Calculated properties

CrMnB8 (C2/m), -1.2% uniaxial strain along [100] by DFT-PBE => longest center-to-vertex distance in the B coordination polyhedron 2.212 Å, average transverse strain 0.262 %
CoFeB2 (Pmn2_1), (001) biaxial strain, ε = +0.75% by DFT-PBE => longest center-to-vertex distance in the B coordination polyhedron 1.816 Å, ε⊥ (normal to the (001) plane) -0.597 %
Ni3FeB2 (Fmm2), (100) biaxial strain, ε = +1.5% by DFT-PBE => longest center-to-vertex distance in the B coordination polyhedron 2.176 Å, ε⊥ (normal to the (100) plane) -1.429 %
Os2ThB2 (Fddd), (010) biaxial strain, ε = +1.5% by DFT-r2SCAN => longest center-to-vertex distance in the B coordination polyhedron 2.169 Å, ε⊥ (normal to the (010) plane) -1.095 %
B2NP (Cmm2), at 3 gigapascals by r²SCAN+D3(BJ) => longest center-to-vertex distance in the B coordination polyhedron 1.543 Å, volumetric change -7.927 %
CoNiB2 (Amm2), +1.5% biaxial strain in the (001) plane by DFT-PBEsol => longest center-to-vertex distance in the B coordination polyhedron 2.159 Å
ReY3B7 (Cmcm) by DFT-PBEsol => longest center-to-vertex distance in the B coordination polyhedron 1.988 Å
cobalt monoboride (CoB) (Cmcm), +1.2% axial strain in the [100] direction by DFT-PBE => longest center-to-vertex distance in the B coordination polyhedron 2.146 Å, average transverse strain -0.371 %
Al3B5N8 (Amm2), at 2 gigapascals by r²SCAN+D3(BJ) => longest center-to-vertex distance in the B coordination polyhedron 1.516 Å, volumetric change -5.433 %
CoFeB (Cm), -0.8% axial strain in the [010] direction by DFT-PBEsol => longest center-to-vertex distance in the B coordination polyhedron 2.144 Å, average transverse strain 0.232 %
AlB3N4 (Pmm2), at 1.5 gigapascals by PBE+D3(BJ) => longest center-to-vertex distance in the B coordination polyhedron 1.583 Å, volumetric change -3.939 %
AlBN2 (Pmm2), at 1.5 gigapascals by r²SCAN+D3(BJ) => longest center-to-vertex distance in the B coordination polyhedron 1.546 Å, volumetric change -4.229 %